Computed values

Within HSE06 ΔSCF on r²SCAN+rVV10 geometries, a surface O atom (bonded to Si, and to Hf of the adsorbate; 0.1 Å above the adsorbate-free surface's top heavy atom) beside reacted HfCp2Me2 (split into C11H13Hf (on O) and CH3 (on Si)) on SiO₂ (amorphous, dried, strained and exposed Si, free OH: 1.4/nm²) (0.69 nm⁻² coverage) (remark: its lab check passed, but had no case like this; one small patch, and a learned potential made the glass; the surface is metastable, as it has a lower form; other products may be lower) is found to have a binding energy Eb of the oxygen 1s level with respect to the vacuum level of the surface without adsorbates (calibrated to one measured line) of 536.32 eV and an O 1s CLS relative to the substrate component of -1.84 eV.

A surface O atom (bonded to 2 Hf, and to Hf of the adsorbate; 0.6 Å below the adsorbate-free surface's top heavy atom) beside the adsorbed product of the step O-H* + HfI4 → O-HfI3* + HI on hydroxylated monoclinic HfO2(-111), with 2.3 terminal OH and 2.3 bridging OH per nm² (coverage 0.76 per nm²) was studied in HSE06 ΔSCF on r²SCAN+rVV10 geometries (remark: its lab check passed, but had no case like this; the product may have lower forms), where its binding energy Eb of the oxygen 1s level with respect to the vacuum level of the surface without adsorbates (calibrated to one measured line) equals 535.38 eV and its O 1s CLS relative to the substrate component equals 0.18 eV.

Within HSE06 ΔSCF on r²SCAN+rVV10 geometries, a surface O atom (bonded to H and Al, and to Al of the adsorbate; donating 2 H bonds to O; 0.2 Å above the adsorbate-free surface's top heavy atom) beside the adsorbed product of the step O-H* + AlEt3 → O-AlEt2* + C2H6 on (0001)-oriented α-Al₂O₃ with its surface hydroxylated to 15.3 bridging OH per nm² (0.73 nm⁻² coverage) (remark: its lab check passed, but had no case like this; the product may have lower forms) is found to have a binding energy Eb of the oxygen 1s level with respect to the vacuum level of the surface without adsorbates (calibrated to one measured line) of 536.10 eV and an O 1s CLS relative to the substrate component of 1.94 eV.

Within RPBE ΔSCF on r²SCAN+rVV10 geometries, an O atom (bonded to Ru, and to 2 Ru of the surface; one of 2 alike) of intact adsorbed RuO4 on bare Ru(0001) slab (0.99 nm⁻² coverage) (remark: its lab check passed, but had no case like this; partly dissociated, with a bond stretched by over 18%; at best metastable, as a reacted form is lower) is found to have an EB(O 1s) (EF = 0, calibrated to one experimental line) of 529.75 eV.